| crystal | case | method | remark | result |
|---|---|---|---|---|
| reaction Mo(CH3NCH2)(N(CH3)2)3* → Mo(N(CH3)2)3* + CH3NCH2* on Mo(321) | - | harmonic transition-state theory on RPBE//rev-vdW-DF2 | - | log10 k_fwd (s⁻¹) at 200 °C 1.2; log10 k_fwd (s⁻¹) at 300 °C 3.1; log10 k_fwd (s⁻¹) at 400 °C 4.4; log10 of the reverse reaction rate per site in s⁻¹ at unit coverages and 300 °C -9.3 |
| loss of one O atom from adsorbed CHCO to the Ru(0001) surface, leaving CHC* and O* | - | harmonic transition-state theory on rev-vdW-DF2 | this method missed its lab check on barriers | log10 k_fwd (s⁻¹) at 200 °C -0.9; log10 k_fwd (s⁻¹) at 300 °C 1.4; log10 k_fwd (s⁻¹) at 400 °C 3.1; log10 of the reverse reaction rate per site in s⁻¹ at unit coverages and 300 °C -5.6 |
| reaction Ir(EtCp)(chd)* + O* → Ir(cyclo[CH2CHCHCHCHCH])(EtCp)* + OH* on Ir(111) | chd: 1,3-cyclohexadiene | harmonic transition-state theory on RPBE//rev-vdW-DF2 | - | log10 of the forward rate constant in s⁻¹ at 200 °C, per site at unit coverages 5.7; log10 of the forward rate constant in s⁻¹ at 300 °C, per site at unit coverages 7.2; log10 of the forward rate constant in s⁻¹ at 400 °C, per site at unit coverages 8.2; log10 of the reverse reaction rate per site in s⁻¹ at unit coverages and 300 °C -3.7 |
| the reaction hfac* → CHC(CF3)O* + CF3CO* on Rh(111) | hfac: hexafluoroacetylacetonate | harmonic transition-state theory on r²SCAN+rVV10//rev-vdW-DF2 | the same calculation in rev-vdW-DF2 missed its lab check on barriers; the slab's lower magnetic state isn't used | log10 k_fwd (s⁻¹) at 200 °C 5.7; log10 k_fwd (s⁻¹) at 300 °C 7.1; log10 k_fwd (s⁻¹) at 400 °C 8.1; log10 of the reverse reaction rate per site in s⁻¹ at unit coverages and 300 °C 5.3 |